Simulation summary

With DFT (PBEsol), we obtain for Ta2MoWSe8 (space group Imm2) (remark: doubtful: it includes the strain energy of another functional's geometry) a ΔHf of -0.70 eV/atom.

Calculations on a (110) slab of Fe2NiNO (space group I4mm) (7.9 Å slab) with DFT (PBE) yield a mean nearest-neighbour distance of 1.940 Å, an extent of the slab's atomic coordinates along the surface normal of 6.237 Å and a shortest interatomic contact of 1.881 Å.

Calculations on a Zn dopant on an Al site (site 3 of 3) in Al3GaO6 (space group R3) (1 in every 12 substituted) with DFT (PBEsol) yield an a-axis lattice constant of 4.853 Å, a unit-cell parameter c of 13.19 Å, a ⟨d⟩ from the doped site to its 6 NNs of 2.047 Å and a volume change per atom of 1.342 %.

Calculations on the (010) surface of Pt2Si (space group Pnma) (3.6 Å film) with DFT (PBEsol) yield a calculated band-gap energy of 0.00 eV.

With DFT (PBE), we obtain for a neutral native Au interstitial in Au (space group Fm-3m) (27-atom supercell) a D(E) averaged from about 0.4 eV below to about 0.4 eV above EF of 0.290 states/eV per atom.

Calculations on Ge18SnC5 (space group P31m) with PBE+D3 (remark: doubtful: it includes the strain energy of another functional's geometry) yield a ΔHf of 0.49 eV/atom.

Calculations on a (001) slab of MoAlB MAB phase (4.6 Å slab) with DFT (PBEsol) yield a vacuum work function of 4.45 eV.

Calculations on a neutral S-on-W antisite in NbWS4 (space group R3m) (24-atom cell) with vdW-DF yield a D(E) averaged from about 0.4 eV below to about 0.4 eV above EF of 0.527 states/eV per atom.

With DFT (PBEsol), we obtain for Sr3ZrTiRuO9 (space group P3m1) an a-axis lattice constant of 5.610 Å and a unit-cell parameter c of 6.890 Å.

With PBE+D3, we obtain for a neutral Au-on-Cl antisite in LiAuAsCl (space group Pmmn) (32-atom supercell) a D(E) averaged from about 0.4 eV below to about 0.4 eV above EF of 0.232 states/eV per atom.

With r2SCAN meta-GGA, we obtain for a (110) slab of WNi (space group P4/mmm) (9.3 Å slab) a specific surface energy of 3.00 J/m2.

Calculations on a neutral H vacancy defect (next to 1 Ce, 10 H and 3 Y) in Y2CeH9 (space group P-3m1) (36-atom supercell) with DFT (PBEsol) yield a mean outward displacement of first-shell atoms from the defect site of -0.171 Å and a maximum host-atom displacement of 0.818 Å.

Calculations on an atomically thin sheet of In3Ga3Se4Te2 (space group Cm) (1 layer thick) with PBE+D3(BJ) yield an electron affinity χ of 4.04 eV.

With DFT (PBEsol), we obtain for HfZrO4 (space group I-4m2) an a-axis lattice constant of 3.993 Å, a unit-cell parameter c of 10.58 Å, a D_calc of 6.571 g cm⁻³, a mean nearest-neighbour distance of 2.061 Å and a shortest interatomic contact of 2.057 Å.

Calculations on a (001) slab of orthorhombic LiMgN (7.5 Å slab) with DFT (PBEsol) yield a specific surface energy of 1.87 J/m2.

Calculations on neutral interstitial O in SiC (space group P-6m2) (supercell of 36 atoms, under silicon-rich conditions) with SevenNet-l3i5 (machine-learned potential) (remark: doubtful: it includes the strain energy of another functional's geometry) yield an E_form of -6.42 eV.

With PET-OMAD-S (machine-learned potential), we obtain for PdPtS2 (space group Pmm2) a bulk elastic modulus of 116 GPa.

With MACE-MPA-0 (machine-learned potential), we obtain for an O dopant on a N site in Zr2N (space group P4_2/mnm) (1 in every 8 substituted) a ΔE_sub of -1.59 eV.

Calculations on a (111) slab of antifluorite Mg2Pb (15.9 Å slab) with r2SCAN meta-GGA (remark: doubtful: it includes the strain energy of another functional's geometry) yield a specific surface energy of 0.46 J/m2.

With MACE-MPA-0 (machine-learned potential), we obtain for Bi substituting for Si (site 1 of 2) in HfZrSi2O8 (space group I-4m2) (1 in 6) a ΔE_sub of 8.61 eV.

Calculations on neutral interstitial O in SnGe (space group P6_3mc) (36-atom supercell) with rSCAN yield a D(E) averaged from about 0.4 eV below to about 0.4 eV above EF of 0.042 states/eV per atom.

Calculations on Ni2Pt4Si3 (space group Amm2) with r2SCAN meta-GGA (remark: doubtful: it includes the strain energy of another functional's geometry) yield a ΔH_mix relative to Pt2Si (P-62m) and Ni2Si (P-62m) of 11.40 meV/atom.

Calculations on a (100) slab of AgBiOTe (space group P4/nmm) (8.1 Å slab) with DFT (PBEsol) yield a mean nearest-neighbour distance of 2.439 Å, an extent of the slab's atomic coordinates along the surface normal of 6.423 Å and a shortest interatomic contact of 2.118 Å.

With r2SCAN meta-GGA, we obtain for a (100) slab of TaW (space group Cmmm) (4.8 Å slab) a D(E) averaged from about 0.2 eV below to about 0.2 eV above EF of 1.048 states/eV per atom.